First-principles data

PBEsol ΔSCF on r2SCAN+rVV10 geometries gives an N atom (in C9H24HfN3; bonded to 2 C and Hf) of the adsorbed product of the step O-H* + Hf(NEtMe)4 → O-Hf(NEtMe)3* + HNEtMe on chlorinated alpha-Al$_{2}$O$_{3}$ (0001) with 5.1 terminal Cl per nm² plus 5.1 bridging OH per nm² (surface coverage 0.73 nm⁻²) (remark: not checked against measurements; the product may have lower forms) a core-level N 1s binding-energy shift (relative to N bonded to 2 C and Hf in gaseous Hf(NEtMe)4) of 1.96 eV.
PBEsol ΔSCF on r2SCAN+rVV10 geometries predicts that an N atom (in C2H6N; bonded to 2 C, and to Si of the surface) of the adsorbed product of the step Si-H* + HfCp(NMe2)3 → Si-NMe2* + HfH(C5H5)(NMe2)2 on (2×1)-reconstructed Si(100) surface with each dimer atom capped by one H (surface coverage 0.85 nm⁻²) (remark: not checked against measurements; the product may have lower forms) has a core-level N 1s binding-energy shift (relative to N bonded to 2 C and Hf in gaseous HfCp(NMe2)3, a mean over 3 such atoms) of -0.11 eV.